DFT results

With RPBE, we obtain for interstitial N in Ni in Fm-3m (in the lowest form on its migration path) a solute local moment of 0.0 Bohr magnetons and a ΔM_tot (defective minus pristine cell) of -3.0 Bohr magnetons.